In₂BiSbS₆ (Pmn2₁), biaxially strained by +1.5% in the (100) plane
functional: GGA-PBEsol
lowest optical phonon at the zone centre (negative if imaginary): 20.43 cm⁻¹

KHI₂ (I4/mcm)
functional: GGA-PBEsol
lowest optical phonon at the zone centre (negative if imaginary): 26.21 cm⁻¹
mean electronic relative permittivity: 3.662
long-wavelength refractive index (mean over directions): 1.914
birefringence (extraordinary less ordinary index): -0.307

ordered In₀.₂₅Ga₀.₇₅P₀.₅As₀.₅ (P3m1)
functional: GFN1-xTB (tight binding)
lowest optical phonon at the zone centre (negative if imaginary): 35.10 cm⁻¹

In₆AlAs₆Sb (R3m)
functional: PET-MAD-S 1.6 (machine-learned potential)
lowest optical phonon at the zone centre (negative if imaginary): 24.01 cm⁻¹

ordered Si₀.₅Ge₀.₅ (R-3m), biaxially strained by +1% in the (11-20) plane
functional: r²SCAN
lowest optical phonon at the zone centre (negative if imaginary): 60.78 cm⁻¹

YScCTe (P6₃mc)
functional: GGA-PBEsol
lowest optical phonon at the zone centre (negative if imaginary): 75.98 cm⁻¹
resistivity from phonons at 300 K (in the basal plane): 43.91 μΩ cm
resistivity from phonons at 300 K (along c): 199.8 μΩ cm
electron-phonon coupling constant λ: 0.346
electrons' mean free path at 300 K: 5.305 nm

Ca₈Cd₃Ag (P422), in the Ca₈Zn₃Ag lattice
functional: GGA-PBEsol
lowest optical phonon at the zone centre (negative if imaginary): 23.27 cm⁻¹

TaWS2Te2 (P3m1)
functional: rVV10
lowest optical phonon at the zone centre (negative if imaginary): 18.33 cm⁻¹

LiCu₃SSe (P3m1)
functional: GGA-PBEsol
remark: doubtful: two programs disagree under PBEsol
lowest optical phonon at the zone centre (negative if imaginary): -78.62 cm⁻¹

Ba2HfFeO6 (Fm-3m)
functional: PET-OMat-S (machine-learned potential)
lowest optical phonon at the zone centre (negative if imaginary): 116.0 cm⁻¹

CsNaSn₂O₃ (C2)
functional: r²SCAN
lowest optical phonon at the zone centre (negative if imaginary): 39.66 cm⁻¹
mean electronic relative permittivity: 3.870
long-wavelength refractive index (mean over directions): 1.967

KRhSe₂ (R3m)
functional: GGA-PBEsol
lowest optical phonon at the zone centre (negative if imaginary): 99.25 cm⁻¹

Rb₂Li₂SiO₄ (C2/m)
functional: r²SCAN
lowest optical phonon at the zone centre (negative if imaginary): -261.0 cm⁻¹
mean electronic relative permittivity: 3.210
long-wavelength refractive index (mean over directions): 1.792

B2BrI5 (Pm), at 4 GPa
functional: optB88-vdW
lowest optical phonon at the zone centre (negative if imaginary): 49.92 cm⁻¹

AgGaSnS₄ (I-4)
functional: r²SCAN
lowest optical phonon at the zone centre (negative if imaginary): 55.01 cm⁻¹
mean electronic relative permittivity: 5.989
long-wavelength refractive index (mean over directions): 2.447

ordered GaTe₀.₅Se₀.₅ (P-6m2)
functional: optPBE-vdW
lowest optical phonon at the zone centre (negative if imaginary): 19.79 cm⁻¹